## In3Ga4P3As4 in R3m, Cd_In (next to 4 As), 1 in 9
r²SCAN results
remark: doubtful: the moment doesn't fit the electron count, so bands are partly filled on this k-mesh
total magnetization of the cell: 0.525 Bohr magnetons
maximum atom-resolved spin moment: 0.051 Bohr magnetons

## CoPdAu2In in P3m1, Hg_In, 1 in 6
r²SCAN results
DOS near EF (about ±0.4 eV): 0.456 states/eV per atom
total magnetization of the cell: 0.043 Bohr magnetons
maximum atom-resolved spin moment: 2.147 Bohr magnetons

## CaPt3Si in I4mm
SevenNet-l3i5 (machine-learned potential) results
incompressibility: 136 GPa

## Ba2GaSnP in P-1
HSE results
computed maximum gap around the Fermi energy: 0.276 eV
computed energy of the lowest unoccupied state relative to the highest occupied state: 0.276 eV

## WRhPt in I4mm
SevenNet-l3i5 (machine-learned potential) results
formation energy from the elements: -0.26 eV per atom

## Mg2AgGaS4 in I-42m, (100) surface, 8.5 Å film
LDA results
remark: doubtful: it includes the strain energy of another functional's geometry
surface energy σ: 1.05 J/m²

## CrAlSe3 in Cmc21, two-dimensional crystal, 1 layer
rVV10 results
energy of cleavage: 0.37 J/m²

## VRh6Ga in P4/mmm, Ag_Rh (next to 8 Rh and 4 V), 1 in 24
r²SCAN results
lattice constant a: 3.814 Å
unit-cell edge length c: 7.536 Å
average bond length at the dopant site (12 nearest neighbors): 2.704 Å
volume change per atom: 0.640 %

## Sr3SbBr3 in Pm-3m, Vac_Sb (q = 0), 28-atom cell, from the pure elements
MACE-MPA-0+D3(BJ) (machine-learned potential) results
E_f: 3.14 eV

## φ-AgIn2 in I4/mcm, (100) surface, 6.8 Å film
r²SCAN results
surface energy σ: 0.58 J/m²

## tetragonal GeS2 in I-42d, Xe_i (q = 0), 30-atom cell, Ge-rich
GGA-PBEsol results
E_f: 2.88 eV

## Sb4Te3 in R-3m, Se_Te (3-fold site), 3.7% Se
r²SCAN results
computed energy of the lowest unoccupied state relative to the highest occupied state: 0.000 eV

## ZnO in I4/m, (110) surface, 11.6 Å film
WC results
ionization potential: 5.85 eV
lab value: ZnO (P63mc): ionisation energy = 8 eV (approximate)

## Sr2In in P31m, Hg substituting for In (6-fold site), 1 in 9
GGA-PBEsol results
energy of substitution: -0.21 eV

## CsGeBiBr6 in P312, (11-20) surface, 3.6 Å film
r²SCAN results
surface energy σ: 0.14 J/m²

## FrAuI2Cl in I4/mmm, (100)-oriented surface, 4.1 Å film
HISS results
computed lowest direct band-gap energy E_dir: 2.103 eV

## Li4NbFe3O12 in P2
r2SCAN+rVV10 results
remark: not the ground state
maximum atom-resolved spin moment: 2.355 Bohr magnetons

## K2PbSn2Se4 in C2/m, Ge_Sn, 1 in 12
BLYP+D3 results
computed maximum gap around the Fermi energy: 0.830 eV
computed energy of the lowest unoccupied state relative to the highest occupied state: 0.830 eV

## BaBi2F12 in P-1
SevenNet-l3i5+D3(BJ) (machine-learned potential) results
cell volume per atom: 15.9 Å³ per atom

## C14 Laves phase UNi2, Vac_Ni (q = 0) (site 2 of 2), 36-atom cell
GGA-PBEsol results
mean outward NN displacement Δr around the defect: -0.024 Å
maximum host-atom displacement: 0.099 Å

## antiperovskite Rb3AuO, Ag_Au, 1 in 7
HSE results
remark: doubtful: it includes the strain energy of another functional's geometry
energy of substitution: 0.72 eV

## SrCaAg in C2/m
r2SCAN+SOC results
DOS near EF (about ±0.2 eV): 0.719 states/eV per atom

## NbV3Te8 in R-3m, two-dimensional crystal, 1 layer
r2SCAN+D3(BJ) results
remark: doubtful: the cells may differ in a second way, such as a distortion that only some of them made, so their differences needn't come from the stated change
WF: 4.84 eV

## CaSn2O3 in Pnma
r2SCAN+D3(BJ) results
lattice constant a: 5.724 Å
lattice constant b: 13.96 Å
unit-cell edge length c: 5.391 Å